Computed values

A chlorine dopant on an oxygen site adjacent to a silicon dopant on a zirconium site in monoclinic ZrO$_{2}$ [P2$_{1}$/c] (charge 0, spin 1/2, on the O site with 3 Zr at a mean 2.09 Å, about C1 symmetry, nucleus: Zr with 7 O at 2.05 to 2.31 Å, 3.3 Å from the atom with the most spin) was studied in DD-PBE0 on HSE06 geometries (remark: hardly checked against measurements for such a metal; this charge is never the stable one; much of the isotropic part may be the PAW potential's error; the isotropic part is numerically unsure by about 3 MHz; the orbital term is left out, and may be large; the isotropic part lacks core polarization), where its isotropic ⁹¹Zr HFCC equals 9.43 MHz.